Calculated properties

* reaction Cu(dmap)2* → Cu(dmap)* + dmap* on Al/Cu-terminated θ-CuAl2(101), dmap: 1-dimethylamino-2-propoxide: RPBE//rev-vdW-DF2 (remark: it probably has a faster way to split) energy of the activated complex relative to the reactant in the gas phase -2.04 eV
* reaction MoCp(CO)2(NO)* → MoCp(CO)(NO)* + CO* on Mo(321) precovered with 10.8 NH per nm², supercell area of 1.67 nm²: RPBE//rev-vdW-DF2 (remark: the saddle has no imaginary mode on a rigid slab; an earlier saddle may be higher) energy of the activated complex relative to the reactant in the gas phase 1.54 eV